Computed values

Compound  System  Functional  Remark  Result
aminated monoclinic-phase HfO2(001) whose surface holds 3.8 bridging NH2 and 3.8 bridging OH per nm²  etch step *Hf + *OH + HCl(g) → *Hf-Cl + H2O(g) (HCl turning OH into H2O), cell area 1.06 nm²  RPBE//r2SCAN+rVV10  not checked against measurements; other bonds change too; the surface is metastable, as it has a lower form  backward barrier from the adsorbed product state 0.99 eV; effective activation energy Ea,eff (largest uphill climb from any state to a later one, desorption included) 1.05 eV
V_O near the a-HfO2/a-InGa3Zn2O8 interface  2.0 Å into the amorphous HfO2 from interface 1, total charge +1, reaction: H in the O vacancy → the vacancy + H on a nearby anion  HSE06  one path at one site in one model; may include a change elsewhere in the stack; the products have a lower arrangement; not checked against measurements  back-reaction barrier, Eb,rev 0.27 eV; EFS − EIS 1.30 eV
Si(100)-(2×1), with one H on each dimer atom  etch step (*Si)2(*SiH)Si(OH) + H2O(g) + NH3(g) → (*Si)(*SiH)Si(OH)2 + *SiH + NH3(g) (H2O breaking the Si-Si back bond, with NH3 as the proton's relay), 1.18 nm² cell  rev-vdW-DF2//r2SCAN+rVV10  r2SCAN+rVV10 missed its lab check on barriers; a higher saddle may lie on the way; the saddle covers only a later part of the step; the saddle covers only part of the step  backward barrier from the surface-bound products 1.24 eV
β-Si3N4(0001) surface with 6.0 NH2/nm² and 6.0 NH/nm²  reaction N-H* + N-Si(SiCl3)Cl2* → (N)2Si(SiCl3)Cl* + HCl (later ligand exchange; following N-H* + Si2Cl6 → N-Si(SiCl3)Cl2* + HCl; the grafted Si is bonded to one NH of the surface; SiCl3 = trichlorosilyl), surface supercell of 1.50 nm²  RPBE//r2SCAN+rVV10  r2SCAN+rVV10 missed its lab check on barriers; may be largely strain; other bonds change too; the saddle may be that of another motion  backward barrier from the adsorbed products 0.54 eV; maximum uphill energy along the full pathway through desorption, from any state to any later one 1.55 eV
a Si dangling bond (backed by two C and one N) near the interface of nitrided SiO2 on 4H-SiC(11-20)  0.6 Å into the 4H-SiC from interface 1, total charge 0, reaction: Si• + HCl → Si-Cl + H  r²SCAN  one path at one site in one model; the products have a lower arrangement; not checked against measurements  back-reaction barrier, Eb,rev 0.44 eV
a regular Si-Si bond near the interface of SiO2 on Si0.75Ge0.25(001) strained to Si  1.6 Å into the Si0.75Ge0.25 from interface 1, total charge 0, reaction: Si-Si + H2 → Si-H + H-Si  HISS  one path at one site in one model; not checked against measurements  back-reaction barrier, Eb,rev 1.92 eV
C3≡Si• dangling bond near the Al2O3/4H-SiC(0001) interface  0.8 Å into the 4H-SiC from interface 1, the Si face, (0001), of 4H-SiC against Al2O3, total charge 0, reaction: Si• + H2O → Si-OH + H  r²SCAN  one path at one site in one model; an end point may not be fully relaxed; the path dips below its end; more than one step, with one saddle converged; not checked against measurements  back-reaction barrier, Eb,rev 0.74 eV
an O vacancy near the interface of Hf0.5Zr0.5O2/SiO2 on Si(001)  4.6 Å into the amorphous Hf0.5Zr0.5O2 from interface 2, the first interface of SiO2 with Hf0.5Zr0.5O2, total charge +1, reaction: H in the O vacancy → the vacancy + H on a nearby anion  r²SCAN  one path at one site in one model; an end point may not be fully relaxed; the end differs between HSE06 and r2SCAN; not checked against measurements  back-reaction barrier, Eb,rev 0.31 eV
GaN(0001), with three Cl for every four top Ga atoms  etch step *GaCl2 + HF(g) → *GaCl2-F + H (on 1 N) (HF splitting its H-F bond), cell area 1.05 nm²  HSE06-D3(BJ)//r2SCAN+rVV10  not checked against measurements; a barrierless path may exist; a higher saddle may lie on the way; other bonds change too; the polar slab has an unscreened field; the product isn't quite the equation's; the saddle covers only a later part of the step; the saddle covers only part of the step  transition-state energy relative to the final state, ETS − EFS 0.56 eV
Si0.5Ge0.5(100)-(2×1), with one H on each dimer atom  etch step (*Ge)(*GeH)(*Si)SiF + HF(g) + H2O(g) → (*Ge)(*Si)SiF2 + *GeH2 + H2O(g) (HF breaking the Si-Ge dimer bond, with H2O as the proton's relay), at a site where one Si atom starts bonded to F at 1.61, Si at 2.36, Ge at 2.39, Ge at 2.45 Å, 1.22 nm² cell  r2SCAN+rVV10  this method missed its lab check on barriers; a higher saddle may lie on the way; a lower path may exist; one random arrangement of the alloy; the saddle covers only a later part of the step; the saddle covers only part of the step  backward barrier from the adsorbed product state 1.68 eV
a Si dangling bond (backed by three Si) near the interface of SiO2 on Si(001)  0.7 Å into the Si from interface 2, total charge +1, reaction: Si-H + H in a bond of the channel → bare Si + H2  r²SCAN  one path at one site in one model; the same calculation in HSE06 missed its lab check  back-reaction barrier, Eb,rev 0.38 eV
defect-free In-O bonding site near the interface of an a-SiO2 film on a-InGaZnO4 (model 2)  0.2 Å into the amorphous SiO2 from interface 2, total charge 0, reaction: In-O + H2O → In-OH + H-O  r2SCAN+rVV10  one path at one site in one model; the bonds that change differ from those named; not checked against measurements  back-reaction barrier, Eb,rev 0.55 eV